alpha-aluminum oxide [R-3c, no. 167], Ca–Si defect pair (Ca_{Al}–Si_{Al}), charge -1, spin 1/2, about C1 symmetry, nucleus: Ca with 6 O at 2.06 to 2.29 Å, part of the defect, 3.1 Å from the atom with the most spin by HSE (remark: this charge is never the stable one; the isotropic part lacks core polarization) -> smallest principal ⁴³Ca hyperfine interaction constant by absolute value -0.03 MHz, intermediate-magnitude principal value of the ⁴³Ca hyperfine tensor 0.06 MHz, principal ⁴³Ca hyperfine coupling largest in magnitude -0.27 MHz
N_O with added H near the a-Al2O3/a-InGaZnO4 interface, 6.6 Å from interface 2 on the amorphous InGaZnO4 side by HSE (remark: one site in one model; a metastable level; the glass itself may hold the carrier; the passivant doesn't stay bonded at the defect; includes a wider rearrangement of the stack; an unsure charge correction; this method missed its lab check) -> ε(+4/+3) − E_VBM, a-InGaZnO4 2.42 eV
initially bare Al(100), then modified (added O: 3.1 per nm²), recoil ejection of O from the surface, kick along the outward normal to the O atom, which has 3 O-Al bonds to the surface and is outermost, 1.27 nm² cell at 0 K, one trajectory after a recoil of 10.07 eV by r2SCAN molecular dynamics -> perpendicular kinetic energy E⊥ of O at 57.08 fs 1.14 eV, perpendicular kinetic energy E⊥ of O at 71.85 fs 0.88 eV, perpendicular kinetic energy E⊥ of O at 88.15 fs 0.73 eV
V_O with H and F added, near the amorphous SiO2/amorphous InGaZnO4 interface, 1.6 Å from interface 1 on the amorphous SiO2 side by r²SCAN (remark: one site in one model; this method missed its lab check) -> O–H bond length in charge state +2 0.993 Å, ωe of the O-H stretch, charge state +2 3154 1/cm, anharmonic O–H stretch-mode frequency at charge state +2 2782 1/cm, harmonic O–D stretching frequency, charge state +2 2296 1/cm, O-D stretch frequency including anharmonicity, defect charge +2 2104 1/cm
amorphous phase of Sc2O3, one He atom, static geometry at the minimum-energy site of one simulation cell, centre 2.06 Å from the closest atom of the guest-free glass, closest contact He···Sc = 2.29 Å by r2SCAN+rVV10 (remark: a learned potential made the glass) -> maximum guest harmonic frequency in the frozen-host approximation 490 1/cm, 2nd highest harmonic normal-mode frequency of the gas species with the glass network fixed 310 1/cm, 3rd highest harmonic frequency from the guest-only partial Hessian 200 1/cm
rhombohedral LaAlO3 [R-3c], Ca on La's site next to Mg on Al's site, in its lowest form at each charge by HSE (remark: rough, as the host's stress is far from linear; the pair may not be bound; not checked against measurements) -> shift per unit pressure of the (0/-2) defect level measured from the valence band edge, ET − EV -6 meV/GPa, d(EC − ET)/dp, 0/-2 level -3 meV/GPa
GaN(0001)–Al2O3 interface structure, N atom (bonded to 1 N at 1.26 Å and 2 Ga at 2.02 to 2.08 Å; 1.6 Å from the defect's centre; 5.7 Å into the GaN from the interface at the N face (000-1) of GaN) at a Ga vacancy (charge +3; 4.2 Å into the GaN from the interface at the N face (000-1) of GaN) in a stack by HSE06 ΔSCF (remark: atoms' shifts narrowly missed their lab check; one small model of the interface; the glass has partly ordered; atoms move off their sites; not converged with the cell's size) -> N 1s chemical shift relative to the same atom in the absence of the defect 2.64 eV
palladium silicide (Pd2Si) [P-62m, no. 189], Fe2P-type crystal, [0001] tensile test, cell otherwise free to relax by r²SCAN (remark: past the first instability in r2SCAN) -> lateral strain ε_lat normal to the plane containing the load axis and [2-1-10] at 12.5% longitudinal tensile strain -4.0 %, lateral strain ε_lat normal to the plane containing the load axis and [2-1-10] at 15% longitudinal tensile strain -4.6 %, lateral strain ε_lat normal to the plane containing the load axis and [2-1-10] at 17.5% longitudinal tensile strain -5.1 %, lateral strain ε_lat normal to the plane containing the load axis and [2-1-10] at 20% longitudinal tensile strain -5.6 %, lateral strain ε_lat normal to the plane containing the load axis and [2-1-10] at 22.5% longitudinal tensile strain -6.0 %, lateral strain ε_lat normal to the plane containing the load axis and [2-1-10] at 25% longitudinal tensile strain -6.4 %
reconstructed adsorbate-free β-Si3N4(0001), one impact of a neutral 25 eV Cl atom, along the normal, targeting a point 0.1 Å from the highest Si, on a line 0.10 Å from Si 0.6 Å below the top and 1.66 Å from N at the top, slab at 0 K, depths under the host's highest atom (negative = above) by r2SCAN molecular dynamics (remark: one trajectory, not a mean) -> instantaneous projectile kinetic energy (t = 63.7 fs) 0.59 eV, instantaneous projectile kinetic energy (t = 96.8 fs) 0.70 eV, instantaneous projectile kinetic energy (t = 173 fs) 0.47 eV, instantaneous projectile kinetic energy (t = 200.7 fs) 1.26 eV, instantaneous projectile kinetic energy (t = 225.7 fs) 1.07 eV, instantaneous projectile kinetic energy (t = 295.9 fs) 0.19 eV
the aqueous cleavage of the Zr-N bond of ZrF3-NHZr(OH)3 (a cluster model of the oxidised surface of a nitride of Zr) by HF2⁻, 3 further explicit waters, etchant at 1 mol/L, a path on which the metal first binds the new group by ωB97M-V/C-PCM//B3LYP-D4 (remark: this method missed its lab check; the change with temperature is unreliable; the metal has fewer neighbors than in many solids, so may react far more easily than its film; the metal may hold too few waters; ωB97M-V's barriers on metals are below measured ones; forms with a further bridge, which can be much lower, were left out) -> log10 of the reaction rate per bond in 1/s from the Eyring equation at 80 °C with 1 M etchant 4.3
C2H5SH* on clean TaC(100), molecular adsorption, coverage 0.78 nm⁻² by rev-vdW-DF2 (remark: the same calculation in r2SCAN+rVV10 missed its lab check) -> E_slab+ads − E_slab − E_ads,free -1.02 eV
gas-phase ligand exchange Ir(EtCp)(CO)2 + AlH3 → IrH(CO)2 + AlH2(EtCp) by ωB97X-D3(BJ) -> new Ir–H bond length in the first product 1.54 Å, Ir–H Mayer bond order in the first product (new bond) 0.97, Hirshfeld partial charge on the Ir atom of the first product -0.01 e, length of the new aluminum–carbon bond in the second reaction product 2.22 Å, MBO(Al–C) for the new bond in the second product 1.87, Hirshfeld charge on Al in the second product 0.39 e
titanium disilicide (TiSi2) [Cmcm, no. 63], C49 structure, axes a < c < b, uniaxial tension along [010], other stresses relaxed by r²SCAN -> length of the most stretched Ti–Si bond at 25% tensile strain 3.349 Å, length of the most stretched Ti–Si bond at 26.2% tensile strain 3.399 Å, length of the most stretched Ti–Si bond at 27.5% tensile strain 3.452 Å
amorphous In-Zn-O with In:Zn = 1:1, In atom (bonded to 6 O; 3.46 Å from the defect) at interstitial H (charge -1; as H on metal; nearest metals In at 1.9 Å, Zn at 2.0 Å, In at 2.2 Å, In at 3.0 Å and In at 3.4 Å) by HSE06 on r2SCAN geometries (remark: such values missed their lab check, which had only other elements; a learned potential made the glass; usually not the lowest form at this charge; includes a lasting rearrangement of the glass) -> ¹¹⁵In quadrupolar coupling constant C_Q -112 MHz
cyclo[CH(SiI2)CHCHCHCH]* → (Cp)* + SiI2* step on an Si-terminated ZrSi2(021) slab in the c < a < b setting by harmonic transition-state theory on optB88-vdW//rev-vdW-DF2 (remark: the same calculation in rev-vdW-DF2 missed its lab check on barriers; the barrier may be far too high, as the top wasn't joined to the reactant; no saddle, as the path falls straight to the products) -> log₁₀ of the forward rate constant kf (s⁻¹) at 200 °C 11.2, log₁₀ of the forward rate constant kf (s⁻¹) at 300 °C 11.7, log₁₀ of the forward rate constant kf (s⁻¹) at 400 °C 12.1, 300 °C reverse rate constant per site at unit coverages, log10(k/s⁻¹) 6.5
layered hexagonal AlN co-doped with 8.33 cat% Mg and 4.17 cat% V, held flat, zero stress, one Al42Mg4V2N48 special quasirandom structure (SQS) by r2SCAN+rVV10 (remark: the same calculation in HSE06 missed its lab check) -> calculated VBM–CBM gap (counting any defect levels) 0.6 eV
amorphous In-Zn-O with In:Zn = 1:5, O atom (bonded to 1 In and 3 Zn; 2.91 Å from the defect) at interstitial H (charge -1; as H on metal; nearest metals Zn at 1.7 Å, Zn at 1.7 Å, Zn at 2.1 Å, Zn at 2.6 Å and In at 3.1 Å) by HSE06 on r2SCAN geometries (remark: such values missed their lab check; a learned potential made the glass; usually not the lowest form at this charge) -> NQCC C_Q for ¹⁷O -1.69 MHz
pristine (010) facet of Pnma NiSi (smallest lattice constant b), surface Ni atom (bonded to 5 Si, and to F of the adsorbate; 0.3 Å above the adsorbate-free surface's top heavy atom) beside intact adsorbed TaF5, θ = 0.89 nm⁻² by r2SCAN ΔSCF on r2SCAN+rVV10 geometries (remark: its lab check passed, but had no case like this; the thin slab distorts; the surface is metastable, as it has a lower form; partly dissociated, with a bond stretched by over 18%; its calibration, in a metal, may not carry over; at best metastable, as a reacted form is lower) -> Ni 2p3/2 core-level binding energy relative to EF (calibrated against one experimental peak) 852.72 eV
exchange equilibrium [Ge(OH)6]^2- + C9H7NO <=> [Ge(C9H6NO)(OH)5]^2- + H2O in aqueous medium, ligand, in any protonation state: 8-hydroxyquinolinate by r2SCAN-D4/SMD//B3LYP-D4 with 12 explicit outer waters (remark: not checked against measurements, and ωB97M-V/SMD's mean absolute error on binding constants is 2.5 log units) -> log K at 25 °C 2.8
wurtzite aluminum nitride, Hf–Hf defect pair (Hf_{Al}–Hf_{Al}), charge 0, spin 1, about Cs symmetry, nucleus: N with 2 Al at 1.80 to 1.85 Å and 2 Hf at 2.06 Å, 2.06 Å from the atom with the most spin by HSE (remark: the ground state is unsure) -> nitrogen-14 hyperfine interaction tensor eigenvalue closest to zero 0.50 MHz, intermediate-magnitude principal value of the ¹⁴N hyperfine tensor -1.69 MHz, largest-magnitude principal component of the nitrogen-14 hyperfine interaction 2.80 MHz, core-polarization correction to the ¹⁴N Fermi-contact hyperfine coupling -1.48 MHz
amorphous phase of In-Ga-Zn-O with 3:1:2 cation stoichiometry, O atom (bonded to 3 In and 1 Zn; 2.42 Å from the defect) at an O vacancy (charge +2; the missing O was bonded to 2 In and 1 Zn; nearest metals Zn at 2.2 Å, In at 2.6 Å, In at 2.6 Å, Zn at 2.9 Å and In at 3.1 Å) by r²SCAN (remark: such values missed their lab check; a learned potential made the glass) -> NQCC C_Q for ¹⁷O -1.31 MHz, electric-field-gradient (EFG) asymmetry η 0.57
aminated monoclinic HfO2(001), with 3.8 bridging NH2 and 3.8 bridging OH per nm², then modified (added HF: 0.9 per nm²), recoil ejection of Hf(NH3) from the surface, outward-normal kick to Hf(NH3) (5× Hf-O, 1× Hf-F surface bonds, Hf at −2.72 Å relative to the highest atom), 1.06 nm² cell area, 0 K, one trajectory, 19.27 eV recoil, fragment comprising the kicked atoms and ligands that remained bound to them, less any that dissociated by r2SCAN molecular dynamics (remark: may be off, as the trajectory didn't conserve energy well) -> kinetic energy of the departing fragment along the surface normal at t = 412.73 fs 0.71 eV, kinetic energy of the departing fragment along the surface normal at t = 442.15 fs 0.96 eV
gas-phase dissociative ionization e⁻ + Hf(EtCp)(NMe2)3 → Hf(EtCp)(NMe2)2 + NMe2⁺ (rearranged) + 2 e⁻ by PBE0-D3(BJ)//ωB97X-D3(BJ) (remark: not checked against measurements) -> thermochemical threshold Eth(0 K) 9.59 eV
galena (lead(II) sulfide) [Fm-3m, no. 225], Bi substitutional on S by DD-RSH-CAM (remark: this method missed its lab check) -> maximum stable charge state, q_max 0.00 e, lowest stable charge state -1 e